Computed values

| formula | space group | case | theory | remark | result |
|---|---|---|---|---|---|
| Li24MgZn7P4 | P3m1 | (0001) surface | r²SCAN | on the first side of (0001), with the saddle 0.04 eV below the gas | ΔE‡_diss from N2(g) (r²SCAN) 0.00 eV |
| GaAsO4 | P21/c | - | r2SCAN+rVV10 | - | DOS effective mass of electrons mde 0.33 m₀; m*_DOS,h 3.72 m₀; minimum energy separation to the next conduction band for states near the CBM 2.70 eV; minimum directional electron effective mass 0.32 m₀; m*e along the heaviest axis 0.37 m₀; energy separation between the CBM and the opposite-spin conduction band edge 0.00 eV |
| Sr24MnNbW6N32 | Cm, no. 8 | - | r2SCANh | - | atomic volume 19.2 Å3/atom |
| TiMn2Co4Sb3 | P4_2/nmc, no. 137 | - | r²SCAN | - | atomic volume 15.3 Å3/atom |